DFT results

formula	system	theory	remark	result
O3 adsorbed on the clean m-ZrO2(-111) surface	non-dissociative adsorption, θ = 0.75 nm⁻²	r2SCAN+rVV10	-	shortest bond from adsorbate O to surface Zr 2.25 Å; shortest bond from adsorbate O to surface O 1.46 Å; largest change in O-O bond length on adsorption 0.197 Å
post-reactive complex for AlF3 + SiCl4 → AlClF2 + SiCl3F (ligand exchange, gas phase)	spin singlet	r2SCAN-D4//ωB97X-D3(BJ)	not checked against measurements	enthalpy at 298 K relative to the separated reactants -84.3 kJ/mol
gaseous [YMe3]2	-	PBE0-D3(BJ)	-	shortest Y-C distance (centre to ligand) 2.360 Å; longest Y-C distance (centre to ligand) 2.586 Å; intrinsic atomic orbital charge on the central Y 1.24 e; Bader charge on the central Y 1.96 e; distance between the two central atoms 2.680 Å
H interstitial near the amorphous Al2O3/bixbyite In2O3(001) interface	7.3 Å into the bixbyite In2O3 from interface 1, bonded to 1 O at charge +1, bonded to 2 In at charge -1	HSE	one site in one model; shallow levels aren't counted; its depth differs with its charge	stable charge across the gap of bixbyite In2O3 1 e